At the rev-vdW-DF2 level, Ru(C6H6)(chd) adsorbed on Al-terminated RuAl(100) precovered with 6.2 CH3 per nm² (1.61 nm² cell, chd: 1,3-cyclohexadiene) shows a maximum Ru-C bond length within the adsorbate of 2.25 Å and a d_max(C-C) within the adsorbate of 1.53 Å.